HSE06 (PySCF) run on reaction in which Al(CH3) inserts into the bond between H3Si and SiH3 finished: activation barrier for insertion = 69.24 kJ mol⁻¹, reaction energy E_rxn = -118.94 kJ mol⁻¹, singlet–triplet gap of the inserting species = 180.08 kJ mol⁻¹
PET-MAD (a learned potential, unrelaxed) run on Se substituting for Ge in an amorphous Ti0.50(Si,Ge)0.50 contact film on Si0.5Ge0.5 (sample 10, site 1, 5 Ti and 1 Si neighbors) finished: bulk-to-site segregation energy = -2.89 eV
r2SCAN (VASP, on a learned potential's structure, coarse mesh) run on a Σ3 twist (110) grain boundary in Cu with C in hole 1 finished: average segregation energy per defect = -0.761 eV, grain boundary excess energy = 0.442 J/m2
PET-MAD (a learned potential, unrelaxed) run on Sn for Si in plane 5 (site 4, with 4 Si as neighbours) at a contact of amorphous Ti0.50(Si,Ge)0.50 on Si0.5Ge0.5, wide sample 5 finished: bulk-to-site segregation energy = -0.0772 eV
PET-MAD (a learned potential) run on Σ11(113) grain boundary in Mo with its roomy atom taken out and S for its tight atom finished: average segregation energy per defect = -1.36 eV, grain boundary excess volume = 0.982 Å
PET-MAD (a learned potential) run on Σ11(113) grain boundary in Cu with O at interstitial site 1 (3-fold supercell) finished: average segregation energy per defect = -0.675 eV, grain boundary excess energy = 0.00298 J/m2, grain boundary excess volume = 0.307 Å
r2SCAN (VASP, relaxed) run on C for Si in plane 1 (site 3, with 1 Ni and 3 Si as neighbours) at a contact of amorphous Ni0.50Si0.50 on Si, sample 3 finished: bulk-to-site segregation energy = 0.476 eV, ΔSBH for electrons = -0.0115 eV, excess volume introduced by the dopant = -14.8 Å^3
PET-MAD (a learned potential) run on (11-21) grain boundary of ruthenium whose interstitial holes 2 and 3 are both filled by C finished: average segregation energy per defect = -0.203 eV, grain boundary excess energy = 0.371 J/m2, grain boundary excess volume = 0.630 Å
r2SCAN (VASP) run on O-covered Al(111) under a strain of +0.8% finished: adsorption energy of oxygen at a coverage of 1/4 ML = -4.46 eV, E_ads(O) from 1/4 to 1/2 ML = -5.02 eV, differential O adsorption energy from 1/2 to 1 ML = -5.39 eV, Δφ(θ = 1/4 ML) = 0.24 eV, perpendicular O–substrate stretch at θ = 1/4 ML = 399 cm⁻¹
PET-MAD (a learned potential, unrelaxed) run on a-Ti0.50Si0.50/Si contact sample #17 with Si-site Se in the film (site #8, neighbors 7 × Ti, 3 × Si) finished: bulk-to-site segregation energy = -0.35 eV
PET-MAD (a learned potential) run on interfacial Pb in +3.0%-strained Si(001)/SiO2 (hop path Si⁰→Si³⁺→O, model A, entry #5: r(Si–Si) = 2.33 Å, θ(Si–O–Si) = 131°) finished: defect formation energy E_form, taking the atom in crystalline silicon as the reference = 2.41 eV, energy difference for the hop (final minus initial) = 0.719 eV
r²SCAN run on Sn_Si at the a-Mo0.33Si0.67/Si contact (plane 5, site 1, 4 Si neighbours, sample 2) finished: excess volume introduced by the dopant = 7.29 Å^3, energy left over after taking out the dopant atom = 0.00045 eV, absolute residual ΔV after dopant removal = 0.015 Å^3